DFT results

RbScO2 in P63/mmc, no. 194, T = 600 K
functional: r²SCAN
percentage ratio of third-order to harmonic forces under classical thermal sampling: 21
four-phonon percentage of the total scattering rate of heat-carrying phonons: 15
percentage contribution of tunneling to thermal conductivity: 8

BaMn(PO4)2 in P-3, at 300 K
functional: r2SCAN+U
percentage ratio of third-order to harmonic forces under classical thermal sampling: 14
four-phonon percentage of the total scattering rate of heat-carrying phonons: 11
percentage contribution of tunneling to thermal conductivity: 6